Simulation summary

Within DFT-r2SCAN, vanadium incorporated on the Zn sublattice in cubic spinel zinc gallium oxide (1 in 4) (remark: doubtful: the moment doesn't fit the electron count, so bands are partly filled on this k-mesh) is found to have a net spin moment of the cell of 2.708 μB and a largest spin moment on one atom of 2.049 μB. Within r²SCAN+rVV10, a neutral Y-on-Sc antisite defect (site 2 of 3) in YSc5S6 [C2/m] (36-atom cell) is found to have a density of states within about 0.4 eV of the Fermi level of 0.500 states/eV per atom. Within DFT-PBEsol, a neutral Cr vacancy (site 2 of 2) in Ba3Cr2S6 [R-3c] (44-atom cell) (remark: not the ground state) is found to have a net spin moment of the cell of 18 μB and a largest spin moment on one atom of 2.615 μB. Within DFT-r2SCAN, Ni3In2(10-10) [P63/mmc] (9.0 Å film) is found to have a work function of 4.30 eV.